First-principles data

With RPBE//r2SCAN+rVV10, we obtain for the removal of one surface atom as SiH4(g) on initially clean Si(100)-p(2×2) with buckled dimers after adsorption of 3.4 H atoms per nm² (1.18 nm^2 surface supercell) (remark: not checked against measurements; an upper bound) a ΔE_rem (minimum over sites found, any ligands supplied by the surface) of 4.79 eV. With RPBE//r2SCAN+rVV10, we obtain for the removal of one surface atom as H2O(g) on rutile-type TiO2(110) slab with 1.7 HCl per nm² adsorbed on its originally bare surface (1.15 nm^2 surface supercell) (remark: not checked against measurements; an upper bound; sensitive to the slab's thickness) a ΔE_rem (minimum over sites found, any ligands supplied by the surface) of 2.08 eV. Calculations on the removal of one surface atom as GeH(g) on dimerized Si0.5Ge0.5(100) (2×1) with one H at each end of every dimer, after O adsorption at an areal density of 13.1 atoms per nm² (1.23 nm^2 surface supercell) with r2SCAN+rVV10 (remark: not checked against measurements; a rebuilt layer, which a real surface needn't reach; an upper bound; one random arrangement of the alloy) yield a ΔE_rem (minimum over sites found, any ligands supplied by the surface) of 3.50 eV. Calculations on the removal of one surface atom as H2S(g) on H-decorated MoS2 single layer, 5.7 H adatoms per nm² (1.40 nm^2 surface supercell) with RPBE//r2SCAN+rVV10 (remark: not checked against measurements; an upper bound; this coverage is unstable against its neighbours, or a lower structure was missed) yield a ΔE_rem (minimum over sites found, any ligands supplied by the surface) of -2.59 eV. With r2SCAN+rVV10, we obtain for the removal of one surface atom as NH3(g) on HF/AlN(10-10) (6.5 molecules nm⁻² adsorbed on the clean surface) (0.93 nm^2 surface supercell) (remark: not checked against measurements; an upper bound) a ΔE_rem (minimum over sites found, any ligands supplied by the surface) of 6.52 eV. With RPBE//r2SCAN+rVV10, we obtain for the removal of one surface atom as ZnBr2(g) on initially bare wurtzite ZnO(10-10) after replacing 3.0 O per nm² by 2 Br apiece (1.34 nm^2 surface supercell) (remark: not checked against measurements; a rebuilt layer, which a real surface needn't reach; an upper bound) a ΔE_rem (minimum over sites found, any ligands supplied by the surface) of 1.22 eV. Calculations on the removal of one surface atom as Al(g) on Al(110) slab, initially bare, with N surface coverage of 13.3 atoms per square nanometre (0.90 nm^2 surface supercell) with rev-vdW-DF2//r2SCAN+rVV10 (remark: not checked against measurements; a rebuilt layer, which a real surface needn't reach; an upper bound) yield a ΔE_rem (minimum over sites found, any ligands supplied by the surface) of 3.40 eV. With RPBE//r2SCAN+rVV10, we obtain for the removal of one surface atom as H2O(g) on initially bare monoclinic ZrO2 (-111) surface at a HF coverage of 6.8 nm⁻² (1.33 nm^2 surface supercell) (remark: not checked against measurements; a rebuilt layer, which a real surface needn't reach; an upper bound) a ΔE_rem (minimum over sites found, any ligands supplied by the surface) of 0.77 eV. Calculations on the removal of one surface atom as NiO(g) on NiAl (110) surface, bare before adsorption, with 4.3 × 10¹⁴ O atoms/cm² adsorbed (0.92 nm^2 surface supercell) with rev-vdW-DF2//r2SCAN+rVV10 (remark: not checked against measurements; an upper bound) yield a ΔE_rem (minimum over sites found, any ligands supplied by the surface) of 7.67 eV. With r2SCAN+rVV10, we obtain for the removal of one surface atom as PtCl2(g) on Pt(110) slab, initially bare, with Cl surface coverage of 2.3 atoms per square nanometre (0.87 nm^2 surface supercell) (remark: not checked against measurements; an upper bound; its electronic state is in doubt; r2SCAN+rVV10's magnetism here may be an artefact) a ΔE_rem (minimum over sites found, any ligands supplied by the surface) of 5.38 eV. Calculations on the removal of one surface atom as Cu(g) on Cu(110) slab, initially bare, with H surface coverage of 16.7 atoms per square nanometre (0.72 nm^2 surface supercell) with rev-vdW-DF2//r2SCAN+rVV10 (remark: not checked against measurements; a rebuilt layer, which a real surface needn't reach; an upper bound) yield a ΔE_rem (minimum over sites found, any ligands supplied by the surface) of 3.69 eV. With r2SCAN+rVV10, we obtain for the removal of one surface atom as TiF(g) on TiN (100) surface, bare before adsorption, with 8.4 × 10¹⁴ F atoms/cm² adsorbed (0.71 nm^2 surface supercell) (remark: not checked against measurements; an upper bound) a ΔE_rem (minimum over sites found, any ligands supplied by the surface) of 7.48 eV. Calculations on the removal of one surface atom as SiF4(g) on rearranged F-containing amorphous SiO2 after adsorption of 0.7 HF/nm² (1.45 nm^2 surface supercell) with HSE06//r2SCAN+rVV10 (remark: not checked against measurements; a rebuilt layer, which a real surface needn't reach; an upper bound; one patch of a glass that a learned potential made) yield a ΔE_rem (minimum over sites found, any ligands supplied by the surface) of 6.06 eV. With RPBE//r2SCAN+rVV10, we obtain for the removal of one surface atom as InCl3(g) on initially bare amorphous InGaZnO4, after adsorbing 12.0 HCl per nm² (1.16 nm² cell) (remark: not checked against measurements; a rebuilt layer, which a real surface needn't reach; an upper bound; one patch of a glass that a learned potential made) a ΔE_rem (minimum over sites found, any ligands supplied by the surface) of 0.93 eV. Calculations on the removal of one surface atom as HfCl4(g) on HCl-exposed a-HfO2 (initially 6.7 OH/nm²), HCl uptake 5.0 nm⁻² (1.20 nm^2 surface supercell) with RPBE//r2SCAN+rVV10 (remark: not checked against measurements; a rebuilt layer, which a real surface needn't reach; an upper bound; one patch of a glass that a learned potential made) yield a ΔE_rem (minimum over sites found, any ligands supplied by the surface) of 1.65 eV. Calculations on the removal of one surface atom as AlF3(g) on surface obtained by adsorbing 7.2 HF per nm² on bare a-Al2O3 (1.11 nm^2 surface supercell) with rev-vdW-DF2//r2SCAN+rVV10 (remark: not checked against measurements; a rebuilt layer, which a real surface needn't reach; an upper bound; one patch of a glass that a learned potential made) yield a ΔE_rem (minimum over sites found, any ligands supplied by the surface) of 3.94 eV. Calculations on the removal of one surface atom as SiH(g) on 4H-SiC(0001), with one H on each top Si atom, after adsorbing 24.4 O per nm² (0.98 nm^2 surface supercell) with r2SCAN+rVV10 (remark: not checked against measurements; a rebuilt layer, which a real surface needn't reach; an upper bound; on the hexagonally stacked one of this polytype's two terraces) yield a ΔE_rem (minimum over sites found, any ligands supplied by the surface) of 11.20 eV. Calculations on the removal of one surface atom as MoF4(g) on Mo(110) slab, initially bare, with F surface coverage of 21.5 atoms per square nanometre (0.84 nm^2 surface supercell) with RPBE//r2SCAN+rVV10 (remark: not checked against measurements; a rebuilt layer, which a real surface needn't reach; an upper bound) yield a ΔE_rem (minimum over sites found, any ligands supplied by the surface) of 1.60 eV. Calculations on the removal of one surface atom as InF3(g) on initially bare bixbyite In2O3(111) surface at an adsorbed HF coverage of 10.1 nm⁻² (1.78 nm^2 surface supercell) with RPBE//r2SCAN+rVV10 (remark: not checked against measurements; a rebuilt layer, which a real surface needn't reach; an upper bound) yield a ΔE_rem (minimum over sites found, any ligands supplied by the surface) of 1.19 eV. Calculations on the removal of one surface atom as RuCl(g) on initially bare RuO2(110), after replacing 0.9 O per nm² by 2 Cl each (1.18 nm² cell) with rev-vdW-DF2//r2SCAN+rVV10 (remark: not checked against measurements; an upper bound; its electronic state is in doubt; r2SCAN+rVV10's magnetism here may be an artefact) yield a ΔE_rem (minimum over sites found, any ligands supplied by the surface) of 7.57 eV. Calculations on the removal of one surface atom as H2O(g) on reconstructed clean β-Ga2O3(010) surface after adsorption of 15.3 HF molecules per nm² (1.37 nm^2 surface supercell) with rev-vdW-DF2//r2SCAN+rVV10 (remark: not checked against measurements; a rebuilt layer, which a real surface needn't reach; an upper bound) yield a ΔE_rem (minimum over sites found, any ligands supplied by the surface) of 0.83 eV. With rev-vdW-DF2//r2SCAN+rVV10, we obtain for the removal of one surface atom as NH3(g) on rearranged NH2/NH-terminated amorphous Si3N4 after adsorption of 5.2 HCl/nm² (1.16 nm^2 surface supercell) (remark: not checked against measurements; a rebuilt layer, which a real surface needn't reach; an upper bound; one patch of a glass that a learned potential made) a ΔE_rem (minimum over sites found, any ligands supplied by the surface) of 1.30 eV. Calculations on the removal of one surface atom as RuO3(g) on Ru(10-10) slab, initially bare, with O surface coverage of 17.4 atoms per square nanometre (0.92 nm^2 surface supercell) with RPBE//r2SCAN+rVV10 (remark: not checked against measurements; a rebuilt layer, which a real surface needn't reach; an upper bound; r2SCAN+rVV10's magnetism here may be an artefact) yield a ΔE_rem (minimum over sites found, any ligands supplied by the surface) of 3.14 eV. Calculations on the removal of one surface atom as AsCl3(g) on initially bare GaAs(110), after adsorbing 13.3 Cl per nm² (1.35 nm² cell) with RPBE//r2SCAN+rVV10 (remark: not checked against measurements; a rebuilt layer, which a real surface needn't reach; an upper bound) yield a ΔE_rem (minimum over sites found, any ligands supplied by the surface) of -0.29 eV.